{"formula": "La2SbSe", "sg": "#166", "xc": "PBEsol", "direction-averaged ρλ [10⁻¹⁶ Ω m²]": 21.56, "ρ0λ within the basal plane [10⁻¹⁶ Ω m²]": 23.23, "ρλ product along [001] [10⁻¹⁶ Ω m²]": 18.85, "Poisson's ratio from the Hill-averaged bulk and shear moduli": 0.275, "longitudinal wave velocity of the polycrystalline aggregate [km/s]": 4.150, "polycrystalline shear wave velocity [km/s]": 2.313}
{"formula": "MoPt2", "sg": "Fd-3m", "xc": "r²SCAN", "direction-averaged ρλ [10⁻¹⁶ Ω m²]": 57.46}
{"formula": "LaSc2Zn", "sg": "#99", "xc": "PBEsol", "direction-averaged ρλ [10⁻¹⁶ Ω m²]": 15.99, "ρ0λ within the basal plane [10⁻¹⁶ Ω m²]": 13.49, "ρλ product along [001] [10⁻¹⁶ Ω m²]": 25.38, "Poisson's ratio from the Hill-averaged bulk and shear moduli": 0.288, "longitudinal wave velocity of the polycrystalline aggregate [km/s]": 4.137, "polycrystalline shear wave velocity [km/s]": 2.258}
{"formula": "BaCuGa2", "sg": "R-3m", "xc": "PBEsol", "direction-averaged ρλ [10⁻¹⁶ Ω m²]": 12.08, "ρ0λ within the basal plane [10⁻¹⁶ Ω m²]": 10.62, "ρλ product along [001] [10⁻¹⁶ Ω m²]": 16.66, "Poisson's ratio from the Hill-averaged bulk and shear moduli": 0.274, "longitudinal wave velocity of the polycrystalline aggregate [km/s]": 3.818, "polycrystalline shear wave velocity [km/s]": 2.129}
{"formula": "Zr2TiSb", "sg": "#123", "xc": "PBEsol", "direction-averaged ρλ [10⁻¹⁶ Ω m²]": 10.12, "ρ0λ within the basal plane [10⁻¹⁶ Ω m²]": 10.13, "ρλ product along [001] [10⁻¹⁶ Ω m²]": 10.09, "Poisson's ratio from the Hill-averaged bulk and shear moduli": 0.343}
{"formula": "AlPtS2", "sg": "R-3m", "xc": "PBEsol", "direction-averaged ρλ [10⁻¹⁶ Ω m²]": 15.79, "ρ0λ within the basal plane [10⁻¹⁶ Ω m²]": 13.66, "ρλ product along [001] [10⁻¹⁶ Ω m²]": 22.99, "Poisson's ratio from the Hill-averaged bulk and shear moduli": 0.353, "longitudinal wave velocity of the polycrystalline aggregate [km/s]": 4.641, "polycrystalline shear wave velocity [km/s]": 2.211}
{"formula": "RuIr2Cu", "sg": "#123", "xc": "PBEsol", "direction-averaged ρλ [10⁻¹⁶ Ω m²]": 5.720, "ρ0λ within the basal plane [10⁻¹⁶ Ω m²]": 4.898, "ρλ product along [001] [10⁻¹⁶ Ω m²]": 8.614, "Poisson's ratio from the Hill-averaged bulk and shear moduli": 0.263, "longitudinal wave velocity of the polycrystalline aggregate [km/s]": 5.562, "polycrystalline shear wave velocity [km/s]": 3.154}
{"formula": "PdAuIn2", "sg": "#123", "xc": "PBEsol", "direction-averaged ρλ [10⁻¹⁶ Ω m²]": 11.62, "ρ0λ within the basal plane [10⁻¹⁶ Ω m²]": 11.25, "ρλ product along [001] [10⁻¹⁶ Ω m²]": 12.44, "Poisson's ratio from the Hill-averaged bulk and shear moduli": 0.436, "longitudinal wave velocity of the polycrystalline aggregate [km/s]": 3.346, "polycrystalline shear wave velocity [km/s]": 1.126}
{"formula": "BaPdGe2", "sg": "#166", "xc": "PBEsol", "direction-averaged ρλ [10⁻¹⁶ Ω m²]": 20.13, "ρ0λ within the basal plane [10⁻¹⁶ Ω m²]": 16.43, "ρλ product along [001] [10⁻¹⁶ Ω m²]": 36.63, "Poisson's ratio from the Hill-averaged bulk and shear moduli": 0.335, "longitudinal wave velocity of the polycrystalline aggregate [km/s]": 3.830, "polycrystalline shear wave velocity [km/s]": 1.907}
{"formula": "CaCu2Si", "sg": "#166", "xc": "PBEsol", "direction-averaged ρλ [10⁻¹⁶ Ω m²]": 13.78, "ρ0λ within the basal plane [10⁻¹⁶ Ω m²]": 11.15, "ρλ product along [001] [10⁻¹⁶ Ω m²]": 26.07, "Poisson's ratio from the Hill-averaged bulk and shear moduli": 0.272, "longitudinal wave velocity of the polycrystalline aggregate [km/s]": 5.232, "polycrystalline shear wave velocity [km/s]": 2.926}
{"formula": "Zr2GaC", "sg": "#160", "xc": "PBEsol", "direction-averaged ρλ [10⁻¹⁶ Ω m²]": 18.13, "ρ0λ within the basal plane [10⁻¹⁶ Ω m²]": 13.56, "ρλ product along [001] [10⁻¹⁶ Ω m²]": 55.55, "Poisson's ratio from the Hill-averaged bulk and shear moduli": 0.230, "longitudinal wave velocity of the polycrystalline aggregate [km/s]": 6.169, "polycrystalline shear wave velocity [km/s]": 3.652}
{"formula": "Zr2CuSn", "sg": "#123", "xc": "PBEsol", "direction-averaged ρλ [10⁻¹⁶ Ω m²]": 10.41, "ρ0λ within the basal plane [10⁻¹⁶ Ω m²]": 9.452, "ρλ product along [001] [10⁻¹⁶ Ω m²]": 13.05, "Poisson's ratio from the Hill-averaged bulk and shear moduli": 0.346, "longitudinal wave velocity of the polycrystalline aggregate [km/s]": 4.625, "polycrystalline shear wave velocity [km/s]": 2.243}
{"formula": "ZnScSe2", "sg": "P4/mmm", "xc": "PBEsol", "direction-averaged ρλ [10⁻¹⁶ Ω m²]": 13.89, "ρ0λ within the basal plane [10⁻¹⁶ Ω m²]": 12.57, "ρλ product along [001] [10⁻¹⁶ Ω m²]": 17.57, "Poisson's ratio from the Hill-averaged bulk and shear moduli": 0.323, "longitudinal wave velocity of the polycrystalline aggregate [km/s]": 4.636, "polycrystalline shear wave velocity [km/s]": 2.369}
{"formula": "NbPdGe", "sg": "#107", "xc": "PBEsol", "direction-averaged ρλ [10⁻¹⁶ Ω m²]": 11.43, "ρ0λ within the basal plane [10⁻¹⁶ Ω m²]": 8.993, "ρλ product along [001] [10⁻¹⁶ Ω m²]": 25.01, "Poisson's ratio from the Hill-averaged bulk and shear moduli": 0.387, "longitudinal wave velocity of the polycrystalline aggregate [km/s]": 5.012, "polycrystalline shear wave velocity [km/s]": 2.155}
{"formula": "LaY2Cd", "sg": "#123", "xc": "PBEsol", "direction-averaged ρλ [10⁻¹⁶ Ω m²]": 14.48, "ρ0λ within the basal plane [10⁻¹⁶ Ω m²]": 13.26, "ρλ product along [001] [10⁻¹⁶ Ω m²]": 17.76, "Poisson's ratio from the Hill-averaged bulk and shear moduli": 0.271, "longitudinal wave velocity of the polycrystalline aggregate [km/s]": 3.302, "polycrystalline shear wave velocity [km/s]": 1.849}
{"formula": "ScZnIn2", "sg": "#123", "xc": "PBEsol", "direction-averaged ρλ [10⁻¹⁶ Ω m²]": 15.07, "ρ0λ within the basal plane [10⁻¹⁶ Ω m²]": 15.34, "ρλ product along [001] [10⁻¹⁶ Ω m²]": 14.57, "Poisson's ratio from the Hill-averaged bulk and shear moduli": 0.242, "longitudinal wave velocity of the polycrystalline aggregate [km/s]": 4.419, "polycrystalline shear wave velocity [km/s]": 2.579}
{"formula": "La2N", "sg": "#123", "xc": "PBEsol", "direction-averaged ρλ [10⁻¹⁶ Ω m²]": 11.23, "ρ0λ within the basal plane [10⁻¹⁶ Ω m²]": 10.69, "ρλ product along [001] [10⁻¹⁶ Ω m²]": 12.49, "Poisson's ratio from the Hill-averaged bulk and shear moduli": 0.264, "longitudinal wave velocity of the polycrystalline aggregate [km/s]": 4.463, "polycrystalline shear wave velocity [km/s]": 2.527}
{"formula": "LaNiCuZn", "sg": "#160", "xc": "PBEsol", "direction-averaged ρλ [10⁻¹⁶ Ω m²]": 11.58, "ρ0λ within the basal plane [10⁻¹⁶ Ω m²]": 9.530, "ρλ product along [001] [10⁻¹⁶ Ω m²]": 20.32, "Poisson's ratio from the Hill-averaged bulk and shear moduli": 0.330, "longitudinal wave velocity of the polycrystalline aggregate [km/s]": 4.126, "polycrystalline shear wave velocity [km/s]": 2.078}
{"formula": "MoNiSn", "sg": "#194", "case": "at the lattice parameters of NbNiSn", "xc": "r²SCAN", "direction-averaged ρλ [10⁻¹⁶ Ω m²]": 17.23, "ρ0λ within the basal plane [10⁻¹⁶ Ω m²]": 19.61, "ρλ product along [001] [10⁻¹⁶ Ω m²]": 13.87}
{"formula": "RuAuZn2", "sg": "#123", "xc": "PBEsol", "direction-averaged ρλ [10⁻¹⁶ Ω m²]": 11.81, "ρ0λ within the basal plane [10⁻¹⁶ Ω m²]": 9.781, "ρλ product along [001] [10⁻¹⁶ Ω m²]": 20.22, "Poisson's ratio from the Hill-averaged bulk and shear moduli": 0.321, "longitudinal wave velocity of the polycrystalline aggregate [km/s]": 4.707, "polycrystalline shear wave velocity [km/s]": 2.417}
{"formula": "TiCuZn", "sg": "#99", "case": "at the lattice parameters of TiRhZn", "xc": "PBEsol", "direction-averaged ρλ [10⁻¹⁶ Ω m²]": 11.59, "ρ0λ within the basal plane [10⁻¹⁶ Ω m²]": 9.936, "ρλ product along [001] [10⁻¹⁶ Ω m²]": 17.39}
{"formula": "BaCuSn2", "sg": "R-3m", "xc": "PBEsol", "direction-averaged ρλ [10⁻¹⁶ Ω m²]": 22.69, "ρ0λ within the basal plane [10⁻¹⁶ Ω m²]": 20.34, "ρλ product along [001] [10⁻¹⁶ Ω m²]": 29.48, "Poisson's ratio from the Hill-averaged bulk and shear moduli": 0.272, "longitudinal wave velocity of the polycrystalline aggregate [km/s]": 3.580, "polycrystalline shear wave velocity [km/s]": 2.004}
{"formula": "Sc2AuAg", "sg": "P4/mmm", "xc": "PBEsol", "direction-averaged ρλ [10⁻¹⁶ Ω m²]": 9.844, "ρ0λ within the basal plane [10⁻¹⁶ Ω m²]": 9.804, "ρλ product along [001] [10⁻¹⁶ Ω m²]": 9.924, "Poisson's ratio from the Hill-averaged bulk and shear moduli": 0.335, "longitudinal wave velocity of the polycrystalline aggregate [km/s]": 4.247, "polycrystalline shear wave velocity [km/s]": 2.116}
{"formula": "WAgPtNi", "sg": "#119", "case": "at the lattice parameters of WRhPtNi", "xc": "PBEsol", "direction-averaged ρλ [10⁻¹⁶ Ω m²]": 11.30, "ρ0λ within the basal plane [10⁻¹⁶ Ω m²]": 9.021, "ρλ product along [001] [10⁻¹⁶ Ω m²]": 22.84}